SnSc3B [Pm-3m]; r²SCAN+rVV10, for the best-conducting or the mean polarisation; lowest plasmon energy (best-conducting or mean polarization) 7.66 eV
YZrNbN3 [P3m1]; r²SCAN+rVV10, for the best-conducting or the mean polarisation; lowest plasmon energy (best-conducting or mean polarization) 3.11 eV
Y2AsS [R-3m]; r²SCAN, for the best-conducting or the mean polarisation; lowest plasmon energy (best-conducting or mean polarization) 1.75 eV
BaCu2As2 [I4/mmm]; r²SCAN+rVV10, for the best-conducting or the mean polarisation; lowest plasmon energy (best-conducting or mean polarization) 1.61 eV
Si9Sb [I-4m2]; r²SCAN+rVV10, for the best-conducting or the mean polarisation; lowest plasmon energy (best-conducting or mean polarization) 17.10 eV
PtMg2Y [Fm-3m]; r²SCAN, for the best-conducting or the mean polarisation; lowest plasmon energy (best-conducting or mean polarization) 13.77 eV
Sn5Au4 [I4/m], wavelength: 633, thickness: 10; PBEsol, for the best-conducting or the mean polarisation; lowest plasmon energy (best-conducting or mean polarization) 12.04 eV
CuMgGe [F-43m]; r²SCAN, for the best-conducting or the mean polarisation; lowest plasmon energy (best-conducting or mean polarization) 2.28 eV
L12 Zn3Mn; r²SCAN, for the best-conducting or the mean polarisation; lowest plasmon energy (best-conducting or mean polarization) 13.87 eV
tetragonal Mo5Si3; r²SCAN, for the best-conducting or the mean polarisation (remark: above a zero of ε1 at 0.50 eV that is too damped to count); lowest plasmon energy (best-conducting or mean polarization) 22.69 eV
Zn2Li [I4_1/amd]; r²SCAN, for the best-conducting or the mean polarisation; lowest plasmon energy (best-conducting or mean polarization) 11.99 eV
Sr2Pd2SiP [P-6m2], wavelength: 633, thickness: 10; r²SCAN, for the best-conducting or the mean polarisation; lowest plasmon energy (best-conducting or mean polarization) 3.55 eV
RhNa3Si [P4/nmm]; r²SCAN, for the best-conducting or the mean polarisation; lowest plasmon energy (best-conducting or mean polarization) 6.96 eV
AuK2 [Fm-3m]; r²SCAN, for the best-conducting or the mean polarisation; lowest plasmon energy (best-conducting or mean polarization) 2.63 eV
TlKC4 [P-3m1]; r²SCAN+rVV10, for the best-conducting or the mean polarisation; lowest plasmon energy (best-conducting or mean polarization) 6.93 eV
Au3Sr4 [I-43d]; r²SCAN, for the best-conducting or the mean polarisation; lowest plasmon energy (best-conducting or mean polarization) 3.37 eV